Se-site Ag in free-standing 2H-MoSe2 single layer by rev-vdW-DF2 (remark: such values missed their lab check) → transition level ε(0/+) measured from the VBM 0.47 eV, transition level ε(0/+) measured down from the CBM 1.03 eV, ε(+1/0) vs. vacuum -5.07 eV, transition level ε(−/0) measured from the VBM 1.33 eV, transition level ε(−/0) measured down from the CBM 0.16 eV, ε(0/-1) vs. vacuum -4.20 eV